formula & system & theory & effective number of nearest neighbors of Y & mean Y bond length [angstrom] & effective number of nearest neighbors of Zr & mean Zr bond length [angstrom] & effective number of nearest neighbors of O & mean O bond length [angstrom] \\
\hline
polar orthorhombic (Pca21) ZrO₂ with Y on 6.25% of the cation sites and compensating vacancies on 1.56% of the O sites & (111) layer biaxially strained by -1%, one Zr₃₀Y₂O₆₃ quasirandom cell, no configurational averaging & r2SCAN+rVV10 & 6.4 & 2.253 & 6.7 & 2.138 & 3.4 & 2.141 \\
monoclinic (P21/c) ZrO2 with Y on 12.5% of the cation sites and compensating vacancies on 3.12% of the O sites, with the dopants filling adjacent cation planes in turn, normal to the polar phase's a axis & relaxed lattice, Zr₂₈Y₄O₆₂ simulation cell & r2SCAN+rVV10 & 6.3 & 2.255 & 6.5 & 2.137 & 3.4 & 2.148 \\